We ran r²SCAN on an O atom (neighbours Ga at 1.84 Å (which has 3 O), In at 2.12 Å (5 O), In at 2.13 Å (6 O); 2.94 Å from the defect) at an O vacancy (charge 0; the missing O was bonded to 2 Ga and 1 Zn; nearest metals Zn at 1.3 Å, Ga at 1.6 Å, Ga at 1.7 Å, Ga at 3.5 Å and In at 3.8 Å) in amorphous InGaZnO4 of low density (4.75 g/cm³) (remark: such values missed their lab check; a learned potential made the glass) and found that its quadrupole coupling C_Q of ¹⁷O is 4.94 MHz and its field-gradient asymmetry η is 0.46.